Computed values

* Li3CuCr2F12 (P-3, trigonal): PBE+U atomic volume 11.0 Å³/atom
* Pb4C3Ge (P-4m2, tetragonal), under 4 GPa pressure: PET-OMat-S (machine-learned potential) atomic volume 21.2 Å³/atom
* KScZr2O6 (P4/mmm, tetragonal): GGA-PBE atomic volume 13.7 Å³/atom
* Cd4ZnHgTe6 (Pm, monoclinic): Stillinger-Weber (force field) atomic volume 32.9 Å³/atom